Br2LiO4Sb3 [Amm2] (biaxially strained by +1% in the (100) plane) was studied in hybrid DFT (HSE06), where its cell parameter a equals 5.317 Å, its b-axis lattice constant equals 5.390 Å, its unit cell dimension c equals 12.50 Å, its ρ equals 5.524 g/cm^3, its mean nearest-neighbour (NN) spacing equals 2.349 Å and its shortest Br–X distance (X in the first shell) equals 3.245 Å.